Calculated properties

| compound | symmetry | case | functional | result |
|---|---|---|---|---|
| germanium dibromide (GeBr$_{2}$) | - | atomically thin sheet | r²SCAN | IP 6.73 eV |
| hafnium disulfide (HfS$_{2}$) | - | atomically thin sheet, lattice fixed to that of HfSe$_{2}$ | HSE06 | theoretical E$_{g}$^dir 3.074 eV |
| fcc silver | - | - | PBE | D(E) averaged from about 0.2 eV below to about 0.2 eV above E$_{F}$ 0.277 states/eV per atom |
| ordered Hf$_{0.25}$Zr$_{0.75}$S$_{2}$ | I-42m | - | PBEsol | mean atomic volume 20.1 Å³ per atom |